* Cs₂RbYCl₆ (space group Pmmn, orthorhombic): HSE06 computed band gap 6.35 eV
* Ag₂HgGeSeS₃ (space group Cm, monoclinic): HSE06 computed band gap 1.04 eV
* La4As2S9 (space group Pbcn): HSE06 computed band gap 2.88 eV
* K₆AmO₆ (space group R3̄, rhombohedral): HSE06 computed band gap 2.20 eV
* SrZrCl6 (space group R-3): HSE06 computed band gap 4.93 eV
* Rb₂PaBr₄Cl₂ (space group C2/m, monoclinic): r²SCAN+rVV10 computed band gap 1.22 eV
* MnZr₃Se₆ (space group R3̄, rhombohedral): r2SCAN computed band gap 0.00 eV
* Ba₃ScZr₂O₉ (space group P3̄m1, trigonal): HSE06 computed band gap 0.00 eV